First-principles data

At the transition-state theory on HSE06-D3(BJ)//r²SCAN+rVV10 level, the reaction O-H* + Si(nPr)Cl3 → O-Si(nPr)Cl2* + HCl (Si(nPr)Cl3 = trichloro(propyl)silane) on methylated amorphous SiO$_2$ with 2.8 Si-CH$_3$/nm² and 1.4 OH/nm² (model of SiOCH) (in-plane cell area 1.45 nm², pressure of the gas 10 Pa) (remark: not checked against measurements; one patch of a glass that a learned potential made; the slab may have a lower form) shows an E$_a$ for desorption of the gaseous product (Arrhenius, 250 °C) of 0.23 eV and a common logarithm of k$_{des}$ in s⁻¹ for the volatile product at 250 °C of 12.4.